Simulation summary

* amorphous InGaZnO4 (a-InGaZnO4), O atom (bonded to 2 Ga and 1 Zn; 3.67 Å from the defect) at interstitial H (charge -1; as H on metal; nearest metals Zn at 1.7 Å, Ga at 1.8 Å, Zn at 2.7 Å, Ga at 2.9 Å and Zn at 3.0 Å): HSE06 on r²SCAN geometries (remark: such values missed their lab check; a learned potential made the glass; usually not the lowest form at this charge) oxygen-17 quadrupolar coupling C_Q 5.57 MHz
* amorphous indium gallium zinc oxide with an atomic ratio of In:Ga:Zn = 2:2:1, O atom (bonded to 2 In and 1 Ga at 1.81 to 2.09 Å), defect-free, quenched sample 6: LAK on r²SCAN geometries (remark: such values missed their lab check; a learned potential made the glass) oxygen-17 quadrupolar coupling C_Q 4.87 MHz
* amorphous indium gallium zinc oxide with an atomic ratio of In:Ga:Zn = 2:1:1, O atom (bonded to 1 In, 1 Ga and 2 Zn at 1.83 to 2.56 Å), defect-free, quenched sample 4: DFT-r2SCAN (remark: such values missed their lab check; a learned potential made the glass; the sign means little, as η is near 1) oxygen-17 quadrupolar coupling C_Q -3.04 MHz, quadrupolar asymmetry 0.95
* amorphous indium gallium zinc oxide with an atomic ratio of In:Ga:Zn = 1:3:2, O atom (bonded to 2 Ga and 1 Zn; to 2 Ga and 2 Zn without the defect; 2.78 Å from the defect) at an O vacancy holding two H (charge +2; as one H on metal and a hydroxyl; the missing O was bonded to 1 Ga and 3 Zn; nearest metals Ga at 1.7 Å, Zn at 2.1 Å, Zn at 2.2 Å, Zn at 2.7 Å and Ga at 3.0 Å): HSE06 on r²SCAN geometries (remark: such values missed their lab check; a learned potential made the glass; includes a lasting rearrangement of the glass) oxygen-17 quadrupolar coupling C_Q 5.26 MHz